Relaxed structures from a DFT study of a free-standing (100) film of 6 cation layers cut from cubic (fluorite, Fm-3m) CeO2; at +2% biaxial strain, bare

They can include metastable forms, forms that only their symmetry keeps from distorting, and reference structures, such as a clean host or a free molecule. Many lattices were held, and may come from another functional. Learned potentials proposed many of the starting structures, and made any amorphous part.

A bulk crystal (CeO2), relaxed in r2SCAN+rVV10 with the lattice of the film's plane held:
{"group": "I4/mmm", "cell": {"a": 3.914, "c": 5.365}, "sites": [["Ce", "2a", 0, 0, 0], ["O", "4d", 0, 0.5, 0.25]]}

A film (12 Ce and 24 O atoms), relaxed in r2SCAN+rVV10:
36
Lattice="5.5354 0 0 0 5.5354 0 0 0 29.5" pbc="T T F"
O 1.292 1.291 6.995
O 4.06 4.059 6.995
Ce 2.764 2.763 7.994
Ce 5.532 5.53 7.994
O 4.146 1.377 9.088
O 1.378 4.144 9.087
O 1.387 1.385 9.579
O 4.154 4.152 9.579
Ce 5.534 2.765 10.708
Ce 2.767 5.532 10.708
O 4.15 1.38 11.917
O 1.382 4.148 11.917
O 1.382 1.38 12.192
O 4.15 4.147 12.192
Ce 2.767 2.764 13.405
Ce 5.534 5.532 13.405
O 4.151 1.381 14.643
O 1.383 4.149 14.643
O 1.384 1.381 14.857
O 4.151 4.149 14.857
Ce 0 2.766 16.096
Ce 2.768 5.534 16.096
O 4.153 1.383 17.309
O 1.385 4.151 17.309
O 1.385 1.383 17.583
O 4.153 4.151 17.583
Ce 2.768 2.766 18.792
Ce 0 5.534 18.792
O 4.148 1.379 19.921
O 1.381 4.146 19.921
O 1.389 1.387 20.413
O 4.157 4.155 20.413
Ce 2.771 0.002 21.506
Ce 0.003 2.769 21.506
O 4.241 1.473 22.505
O 1.473 4.241 22.505

A film (12 Ce and 24 O atoms), relaxed in r2SCAN+rVV10:
36
Lattice="5.5354 0 0 0 5.5354 0 0 0 29.3" pbc="T T F"
O 1.928 0.849 6.985
O 4.695 1.903 6.982
Ce 0.156 0.246 7.969
Ce 2.924 2.507 7.967
O 4.158 4.062 9.151
O 1.389 4.227 9.159
O 4.165 1.271 9.401
O 1.398 1.483 9.406
Ce 0.003 2.822 10.62
Ce 2.776 5.467 10.62
O 1.395 4.121 11.929
O 4.163 4.168 11.915
O 1.394 1.349 12.017
O 4.161 1.404 12.004
Ce 0.014 0.019 13.31
Ce 2.771 2.732 13.31
O 4.153 1.369 14.65
O 1.398 4.148 14.65
O 4.166 4.137 14.613
O 1.386 1.38 14.687
Ce 5.516 2.762 15.99
Ce 2.803 5.519 15.99
O 4.187 1.374 17.296
O 4.134 4.142 17.283
O 1.416 1.366 17.385
O 1.37 4.134 17.371
Ce 2.716 2.755 18.679
Ce 0.07 5.528 18.679
O 4.054 1.364 19.899
O 4.267 4.131 19.894
O 1.31 1.373 20.148
O 1.476 4.141 20.141
Ce 5.291 2.605 21.332
Ce 3.029 5.373 21.331
O 4.687 0.834 22.318
O 3.632 3.601 22.315

A film (12 Ce and 24 O atoms), relaxed in r2SCAN+rVV10:
36
Lattice="5.5354 0 0 0 5.5354 0 0 0 29.4" pbc="T T F"
O 1.286 1.279 6.99
O 4.053 4.046 6.985
Ce 2.772 2.765 7.993
Ce 0.004 5.531 7.995
O 4.153 1.378 9.094
O 1.386 4.145 9.099
O 1.393 1.386 9.569
O 4.162 4.155 9.56
Ce 0.003 2.766 10.704
Ce 2.776 5.533 10.705
O 4.157 1.381 11.93
O 1.387 4.149 11.942
O 1.389 1.38 12.168
O 4.154 4.148 12.153
Ce 2.767 2.766 13.397
Ce 0.01 5.531 13.398
O 4.151 1.381 14.668
O 1.393 4.148 14.7
O 1.383 1.38 14.815
O 4.162 4.149 14.774
Ce 5.512 2.764 16.081
Ce 2.799 5.531 16.082
O 4.181 1.38 17.356
O 1.365 4.144 17.44
O 4.128 4.149 17.407
O 1.41 1.375 17.501
Ce 2.713 2.771 18.771
Ce 0.066 5.532 18.774
O 4.054 1.375 19.981
O 4.265 4.144 20
O 1.472 4.153 20.214
O 1.307 1.382 20.263
Ce 5.28 2.616 21.429
Ce 3.017 5.388 21.422
O 4.666 0.855 22.415
O 3.615 3.618 22.41
